DFT results

Calculations on the complex formed by Al-site Hf and Al-site Ge in alpha-aluminum(III) oxide in No. 167 (charge -2, atom: Hf with 6 O at 1.98 to 2.21 Å, part of the defect) with r2SCAN ΔSCF (remark: such values missed their lab check, which had only other elements; the frozen core may make Hf's shifts 10 to 20% too large; less sure, as charge may have moved towards the hole) yield a Hf 4f core-level shift with respect to Hf_Al in the +1 charge state of -2.87 eV and a final-state contribution to the Hf 4f core-level shift relative to Hf on the Al site in charge state +1 of -0.45 eV. Calculations on the reaction SiClI2* → SiClI* + I* on Si/Ti-terminated Ti5Si3(0001) with rev-vdW-DF2 (remark: the program warned about an electronic state) yield a d$_{TS}$(Si-I), breaking bond of 4.02 Å, a ν$_{imag}$ of the transition state (magnitude, slab frozen) of 21 cm⁻¹, a q$_{Bader}$(ads) at the TS of -1.36 e and a zero-point energy correction to the forward activation energy of -0.01 eV. Calculations on an ordered alloy with Os substituting for 1 of 16 Ru atoms in elemental ruthenium in No. 194 (neutral Ru15Os cell of symmetry P-6m2, in tension along [0001], other stresses relaxed) with DFT (PBEsol) (remark: not checked against measurements; earlier instabilities weren't tested; the pure host has one before its peak; too small to tell from the k-mesh's error) yield a change in ideal tensile strength relative to the pure host of -1.5 %. Calculations on Si-site K in silicon carbodiimide nitride in No. 41 (with the pure elements as reservoirs) with rev-vdW-DF2 with HSE06 band edges (remark: not converged with the cell's size; an unsure finite-size correction; not checked against measurements) yield a ΔH$_f$ (E$_F$ = E$_{VBM}$ + E$_g$/2) of 5.50 eV and a preferred defect charge q with the electron chemical potential at mid-gap of -3 e.